{"formula": "RbEr2CuS4", "sg": "Cmcm", "xc": "r2SCAN", "a-axis lattice thermal conductivity at 300 K (r2SCAN, phonon BTE) [W/m·K]": 4.95, "BTE-calculated b-direction phonon thermal conductivity κ_ph at 300 K in r2SCAN [W/m·K]": 2.49, "κ_ph ∥ c (300 K, BTE, r2SCAN) [W/m·K]": 2.67, "Λ at κ_cum/κ_L = 0.5 (r2SCAN phonon BTE, 300 K) [nm]": 38.6, "r2SCAN-BTE orientationally averaged lattice thermal conductivity at 300 K in the isotopically pure limit [W/m·K]": 3.41, "four-phonon contribution to the total scattering rate of heat-carrying phonons at 300 K (BTE, r2SCAN) [%]": 11.7}
{"formula": "β-Si3N4", "sg": "P63/m, #176", "xc": "HSE06", "largest eigenvalue of the κ_l tensor at 300 K (HSE06 + BTE) [W/m·K]": 325.13}
{"formula": "AgRhTe4", "sg": "P2/m, #10", "xc": "r2SCAN", "total magnetic moment per atom [Bohr magnetons per atom]": 0.0}
{"formula": "Al2BiSb", "sg": "I-42d, #122", "xc": "HSE06+D3", "total magnetic moment per atom [Bohr magnetons per atom]": 0.0}